DFT results

According to DD-PBE0 on HSE06 geometries, Ga on Si's site next to Ti on Si's site in 4H-SiC (P63mc) (4H polytype, charge 0, spin 1/2, on the hexagonal site of Si and the quasi-cubic site of Si, about Cs symmetry, nucleus: Si with 4 C at 1.88 to 1.90 Å, 1.88 Å from the atom with the most spin, mean of 2 alike) (remark: probably depends on the cell's size; rough, as it's sensitive to the k-mesh; the isotropic part lacks core polarization) has an isotropic part of the ²⁹Si hyperfine tensor of 16.4 MHz and an axial component b of the ²⁹Si hyperfine tensor (A∥ = a + 2b) of -2.63 MHz.
At the r2SCAN with a full core hole level, an O atom (neighbours Zn at 1.91 Å (which has 4 O), In at 2.11 Å (5 O), In at 2.19 Å (6 O)) in amorphous 1:4:1 indium-gallium-zinc oxide (defect-free, quenched sample 4, 1 eV broadening, energy scale calibrated to ZnO's measured peak) (remark: such values missed their lab check; a learned potential made the glass) shows a photon energy at which the O K-edge absorption cross section first reaches 0.25 Mb of 531.38 eV, a normalized first moment of the O K-edge XAS spectrum over 528–548 eV of 538.14 eV, an O K-edge XAS peak position (1st of 4 peaks) of 533.2 eV, an energy position of oxygen K-edge XANES peak 2 of 4 of 536.7 eV, an oxygen K-edge NEXAFS peak position (3rd peak out of 4) of 539.8 eV and an O K-edge XANES peak energy (peak 4 of 4) of 544.0 eV.
At the HSE06-D3(BJ)//r2SCAN+rVV10 level, the reaction O-Ta(NMe2)4* + H2O2 → O-Ta(NMe2)3(OOH)* + HNMe2 (co-reactant's ligand exchange; following O-H* + Ta(NMe2)5 → O-Ta(NMe2)4* + HNMe2; the grafted Ta is bonded to one O of the surface) on α-cristobalite SiO2(101) surface with 4.9 single silanol groups/nm² (1.63 nm² cell) shows a lowest unoccupied orbital energy of the slab on the vacuum scale after the step, once any gaseous product has left of -1.49 eV.
According to DFT (r2SCAN), an O atom (bonded to 3 Ga at 1.89 to 1.90 Å) in amorphous form of Ga2O3 (defect-free, quenched sample 7) (remark: such values missed their lab check; a learned potential made the glass) has a ¹⁷O NMR quadrupolar coupling parameter C_Q of 5.74 MHz and an electric field gradient asymmetry parameter of 0.32.
According to rev-vdW-DF2, the band of the bend of CH bonded to two C and Si (mixed with the bend of CH bonded to two C; C-C stretch of CH bonded to two C; the highest in wavenumber of 3 such; one mode per cell) at the reacting site after the step Si-H* + CoCp2 → Si-C5H5* + CoH(C5H5) on Si(100)-(2×1):H with one H bonded to each Si of every dimer (1.2 nm² cell) (remark: not checked against measurements; the product may have lower forms) has a per-cell infrared absorption intensity for light polarized normal to the surface of 0.2 km/mol.
At the r2SCAN on PBEsol geometries level, Ru35Zr65 with an amorphous structure (melt-quenched) (remark: not fully relaxed; a learned potential made the glass) shows a DOS at EF of 0.85 states/(eV atom).
At the r2SCAN+rVV10 level, a free-standing (100) film of 6 cation layers cut from body-centred tetragonal (P42/mnm) AlN (indexed on a 5.3 × 5.3 × 3.1 Å cell, 2×1 cell, with 3 H2O taken up on each face per 33 Å² cell) (remark: not checked against measurements; sensitive to the arrangement of H; the k-mesh can miss a band edge) shows an electron affinity measured from the bulk EC to the mean of the two surface vacuum levels of 0.98 eV.
According to RPBE ΔSCF on r2SCAN+rVV10 geometries, a C atom (bonded to H and 2 C, and to Cu of the surface; one of 3 alike) of intact adsorbed Ru(EtCp)2 on adsorbate-free Cu (100) facet (coverage 0.99 per nm²) (remark: its lab check passed, but had no case like this; partly dissociated, with a bond stretched by over 18%) has a C 1s binding energy (referenced to the Fermi level, calibrated to one measured line) of 284.27 eV.
According to r2SCAN + one-dimensional multiphonon theory with HSE06 coupling, the (Al_{Ga}–V_{Ga}) defect complex in gallium nitride (GaN) (net spin 3 μB at charge 0 and 2 μB at charge -1) (remark: the spin is unsure; other routes probably dominate; such values missed their lab check badly, and real capture can be far faster) has a hole capture cross section by direct multiphonon emission at 300 K for the defect in charge state -1 of 2.9e-16 cm².
At the r2SCAN on HSE06 geometries level, the Mo_{C} defect in diamond (carbon) (charge 0, spin 1, about Td symmetry, nucleus: C with 3 C at 1.50 Å and 1 Mo at 1.86 Å, 1.86 Å from the atom with the most spin, mean of 4 alike) (remark: in a test radical the isotropic part was over 25% off the all-electron value) shows an isotropic ¹³C hyperfine coupling constant of -12.2 MHz and a ¹³C anisotropic hyperfine parameter b (A∥ = a + 2b) of 0.40 MHz.
At the HISS level, a Ge dangling bond (backed by three Ge) with added F near the interface of GeO2 on Ge(001) (model 2) (2.3 Å into the Ge from interface 1) (remark: one site in one model; shallow levels aren't counted; a lower structure may be missing) shows a thermodynamically stable charge state across the entire band gap of Ge of 0.00 e.
According to RPBE//rev-vdW-DF2, the decomposition of HCOOH* to COOH* + H* over Ru(0001) in the presence of coadsorbed cyclopentadienyl (Cp) at 1.3 nm⁻² (1.59 nm² cell) (remark: not checked against measurements) has a ΔEr (each adsorbed species calculated separately) of -0.56 eV.